compound & symmetry & case & method & result \\
\hline
Na2SiSe3 & P21/c, no. 14 & - & HSE06 & volume per atom 26.7 Å3/atom \\
FePd3Pt5 & Imm2 & spins alternating (001) planes & r2SCAN & D(E) averaged from about 0.4 eV below to about 0.4 eV above E_F 0.936 states/eV per atom; highest spin magnetic moment among all atomic sites 3.624 Bohr magnetons \\